According to r²SCAN+rVV10, the ligand transfer F* + Si(CH3)3(NMe2) → NMe2* + SiF(CH3)3, which hands NMe2 to a top Al atom (originally bonded to 6 F) on six-coordinate site of α-AlF$_{3}$(01$\bar{1}$2) (1.92 nm² slab cell) has a N-Al separation at the saddle point (bond formed in the reaction) of 1.94 Å, a Si-F separation at the saddle point (bond formed in the reaction) of 1.88 Å, an interatomic Si-N distance in the activated complex (bond cleaved by the reaction) of 2.52 Å, an interatomic F-Al distance in the activated complex (bond cleaved by the reaction) of 3.09 Å and a lower limit of the imaginary vibrational frequency at the transition state of 121 cm^-1.
At the r²SCAN+rVV10 level, the reaction N2H4(g) → NH2* + NH2* (dissociative adsorption; NH2 goes to the Al adatom and NH2 to the N rest atom) at an adatom and the nearest rest atom (bare Al and bare N) on clean Al-adatom AlN(000$\bar{1}$)-(2×2) surface (in-plane supercell area 1.00 nm²) shows a d(N–Al) at the TS (bond formed) of 1.88 Å, a d(N–N) at the TS (bond formed) of 2.27 Å, a d(N–N) at the TS (bond cleaved) of 2.11 Å and a lower limit of the transition-state imaginary frequency of 478 cm^-1.